compound, space group, method, result
LiYbPd₂Sn₄, Amm2, r2SCAN meta-GGA, product of resistivity and electron mean free path along the least favourable axis 18.5 ×10⁻¹⁶ Ω m²
RbPd(SO₄)₂, C2/m, r2SCAN meta-GGA, electron effective mass for density of states calculations 4.5 m_e; effective density of states in the conduction band at room temperature 2.4e+20 cm⁻³; energy distance to the next-lowest conduction band with the same spin orientation 0.47 eV; hole eff. mass 8.8 m_e; hole density-of-states effective mass 8.5 m_e; effective DOS N_v (T = 300 K) 6.2e+20 cm⁻³
Zr₃Se₂, I4/mmm, r2SCAN+rVV10, Fermi-level DOS projected onto Zr 4d orbitals (per eV per Zr atom) 0.50; Fermi-level DOS projected onto Se 4p orbitals (per eV per Se atom) 0.042
C₆H₁₄N₂O₂Si, P1̄, HSE06 hybrid DFT, theoretical min. direct gap 5.98 eV; theoretical band gap with SOC 5.93 eV
Sr3SeF3, R-3, r2SCAN meta-GGA, m_e* 1.80 m_e
TaCoAl, P6̄2m, r2SCAN meta-GGA, Re(ε) at 633 nm 7.8; ε_2 at 633 nm 31
CsRb₅Bi₂, P3m1, r2SCAN+rVV10, electron effective mass for density of states calculations 0.12 m_e; effective density of states in the conduction band at room temperature 1e+18 cm⁻³; energy separation to the next conduction band 2.01 eV; hole eff. mass 2.7 m_e; hole density-of-states effective mass 6.0 m_e; effective DOS N_v (T = 300 K) 3.7e+20 cm⁻³
CrRh₂Zn, P4/mmm, r2SCAN meta-GGA, product of resistivity and electron mean free path along the least favourable axis 46.0 ×10⁻¹⁶ Ω m²
3R-WS2, R3m, r2SCAN+rVV10 shifted to the HSE06 gap, theoretical absorption onset energy minus bandgap 0.72 eV; lowest photon energy with direct absorption coefficient α_dir ≥ 10 μm⁻¹ 2.33 eV; α_dir(589 nm) 0.00 per μm; theoretical maximum power conversion efficiency of a 0.5 μm thick solar cell from direct absorption 10.2 %
β-Li₃Sb, -, r2SCAN meta-GGA, first-neighbor distance r(Li–Li) 2.83 Å; first-neighbor distance r(Li–Sb) 2.83 Å
LaRuGa₃, Pm3̄m, r2SCAN meta-GGA, interband contribution to ε_2 at 0.5 eV 16; interband contribution to ε_2 at 0.75 eV 20; interband contribution to ε_2 at 1 eV 28; interband contribution to ε_2 at 1.25 eV 20; interband contribution to ε_2 at 1.5 eV 14; interband contribution to ε_2 at 2 eV 14
Rb₂AcF₆, Immm, r2SCAN meta-GGA, DOS(E_F) 0.92 per eV per atom